Calculated properties

Formula; Space group; System; Method; Remark; Phonon frequency (below which 50% of the heat is carried) [THz]; Phonon mean free path (below which 50% of the heat is carried) [nm]
β-Ga2O3; C2/m; C on O's site, threefold (two tetrahedral Ga neighbors) O site, charge -1, 1 unpaired electron, no free-carrier scattering, 1e20 defects/cm³, 300 K, relaxation-time approximation; PBEsol (partly with r2SCAN force constants) + T-matrix and Boltzmann transport; "the same calculation in r2SCAN missed its lab check on dopants that give free carriers; the defect's scattering is probably a little low; leaves out scattering by the defect's spin or reorientation"; 2.1; 77
diamond cubic Si; Fd-3m; I on Si's site, charge +2, 1 unpaired electron, no free-carrier scattering, 1e20 defects/cm³, 300 K, relaxation-time approximation; r2SCAN + T-matrix and Boltzmann transport; "this method missed its lab check on dopants that give free carriers; leaves out scattering by the defect's spin or reorientation"; 1.5; 440
zinc-blende GeSi; -; point defect Au(Ge), ordered model, charge +1, no free-carrier scattering, 1e20 defects/cm³, 300 K, relaxation-time approximation; PBEsol (partly with r2SCAN force constants) + T-matrix and Boltzmann transport; "the same calculation in r2SCAN missed its lab check on dopants that give free carriers; rough, as its electronic state depends on the k-points; the real, disordered material conducts heat much less well; the force constants are rough"; 2.7; 63
GaN; -; point defect Ni(Ga), charge -1, 2 unpaired electrons, no free-carrier scattering, 1e20 defects/cm³, 300 K, relaxation-time approximation; HSE06 (partly with r2SCAN force constants) + T-matrix and Boltzmann transport; "the same calculation in r2SCAN missed its lab check on dopants that give free carriers; the defect's scattering is probably a little low; leaves out scattering by the defect's spin or reorientation; from a small supercell, whose images affect the defect strongly"; 2.7; 230
Ge; -; point defect Pt(i), neutral, 1e20 defects/cm³, 300 K, relaxation-time approximation; HSE06 (partly with r2SCAN force constants) + T-matrix and Boltzmann transport; "the same calculation in r2SCAN missed its lab check; from a small supercell, whose images affect the defect strongly; rough, as an atom is too loosely held to be harmonic"; 0.86; 530
InP; -; point defect Sr(In), charge -1, no free-carrier scattering, 1e20 defects/cm³, 300 K, relaxation-time approximation; r2SCAN + T-matrix and Boltzmann transport; "this method missed its lab check on dopants that give free carriers; the defect's scattering is probably a little low"; 1.7; 180
InN; -; point defect Zr(In), charge +1, no free-carrier scattering, 1e20 defects/cm³, 300 K, relaxation-time approximation; HSE06 (partly with r2SCAN force constants) + T-matrix and Boltzmann transport; "the same calculation in r2SCAN missed its lab check on dopants that give free carriers; the defect's scattering is probably a little low"; 2.0; 370
bixbyite In2O3; Ia-3; Mo on In's site, C2-symmetric In site, charge +2, 1 unpaired electron, no free-carrier scattering, 1e20 defects/cm³, 300 K, relaxation-time approximation; HSE06 (partly with r2SCAN force constants) + T-matrix and Boltzmann transport; "the same calculation in r2SCAN missed its lab check on dopants that give free carriers; the defect's scattering is probably a little low; leaves out scattering by the defect's spin or reorientation"; 1.4; 120
MgO; Fm-3m; Ti on Mg's site, charge +1, 1 unpaired electron, no free-carrier scattering, 1e20 defects/cm³, 300 K, relaxation-time approximation; PBEsol (partly with r2SCAN force constants) + T-matrix and Boltzmann transport; "the same calculation in r2SCAN missed its lab check on dopants that give free carriers; the defect's scattering is probably a little low; leaves out scattering by the defect's spin or reorientation; sensitive to a small gap between the defect's levels"; 6.1; 34
monoclinic HfO2; P21/c; As on O's site, threefold O site, charge +5, As relaxed off the site, like an interstitial beside a vacancy, no free-carrier scattering, 1e20 defects/cm³, 300 K, relaxation-time approximation; HSE06 (partly with r2SCAN force constants) + T-matrix and Boltzmann transport; "the same calculation in r2SCAN missed its lab check on dopants that give free carriers; the defect's scattering is probably a little low; the host's anharmonic force constants fit less well than usual"; 2.0; 28
zinc-blende AlP; -; point defect Cr(Al), charge +1, 2 unpaired electrons, no free-carrier scattering, 1e20 defects/cm³, 300 K, relaxation-time approximation; r2SCAN + T-matrix and Boltzmann transport; "this method missed its lab check on dopants that give free carriers; the defect's scattering is probably a little low; leaves out scattering by the defect's spin or reorientation"; 2.5; 300
4H-SiC; -; point defect Co(i), 4H polytype, charge +1, 2 unpaired electrons, no free-carrier scattering, 1e20 defects/cm³, 300 K, relaxation-time approximation; HSE06 (partly with r2SCAN force constants) + T-matrix and Boltzmann transport; "the same calculation in r2SCAN missed its lab check on dopants that give free carriers; the defect's scattering is probably a little low; leaves out scattering by the defect's spin or reorientation"; 2.6; 1500